According to PBE, an ultrathin sheet of Cu₂Bi₂Al₂S₃Cl₈ (space group P6₃/m, #176) (layer count 2) has an ionization energy of 6.21 eV.

According to LDA, the (112̄0) face of Mg₂PCl (space group P6̄m2, #187) (11.2 Å thick layer) has an ionization energy of 5.13 eV.

At the PBE level, the (110) face of cubic boron arsenide (11.8 Å thick layer) shows an ionization energy of 5.16 eV.

According to r2SCAN, the (11-20) surface of LiScS2 (space group P-6m2) (8.7 Å film) has an ionization energy of 5.33 eV.